Computed values

We ran LDA on a (101) slab of Sc<sub>4</sub>HfCu<sub>5</sub> (P4/mmm, no. 123) (9.4 Å thick) (remark: doubtful: it includes the strain energy of another functional's geometry) and found that its surface energy is 2.01 J/m^2.
When a (10-10) slab of Sc<sub>6</sub>ZnTe<sub>2</sub> (P-62m, no. 189) (20.0 Å thick) is calculated with r²SCAN+SOC (remark: doubtful: it includes the strain energy of another functional's geometry), the surface energy is 0.91 J/m^2.
When a (001) slab of ScAsSe (Pnma, no. 62) (4.5 Å thick) is calculated with HSE06, the surface energy is 0.34 J/m^2.
When a (010) slab of RbAu<sub>2</sub>PSe<sub>4</sub> (I222, no. 23) (4.0 Å thick) is calculated with PBEsol, the surface energy is 0.11 J/m^2.
When a (110) slab of HfPtCuIn (F-43m, no. 216) (4.6 Å thick) is calculated with r2SCAN, the surface energy is 1.46 J/m^2.
When the (110) surface of Hf5CoZn4 (P4/mmm) (4.6 Å film) is calculated with SevenNet-l3i5 (machine-learned potential), the surface energy is 1.28 J/m^2.
We ran PBEsol on the (001) surface of ZrSi2O6 (C2/c) (7.6 Å film) and found that its surface energy is 1.57 J/m^2.
When a (100) slab of Al<sub>3</sub>As<sub>2</sub>Sb (Pmn2<sub>1</sub>, no. 31) (12.4 Å thick) is calculated with HSE06, the surface energy is 0.69 J/m^2.
We ran PBEsol on the (010) surface of MnFe3Co2 (Cmmm) (11.9 Å film) and found that its surface energy is 2.79 J/m^2.
We ran MACE-MPA-0 (machine-learned potential) on a (100) slab of KNaSmNbO<sub>5</sub> (P4/nmm, no. 129) (11.3 Å thick) and found that its surface energy is 0.72 J/m^2.
When a (100) slab of CeTiGe (I4/mmm, no. 139) (6.0 Å thick) is calculated with PET-OMat-S (machine-learned potential), the surface energy is 1.12 J/m^2.
We ran HSE12s on a (010) slab of Cu<sub>2</sub>InSe<sub>2</sub>S (Cc, no. 9) (17.6 Å thick) (remark: doubtful: it includes the strain energy of another functional's geometry) and found that its surface energy is 0.46 J/m^2.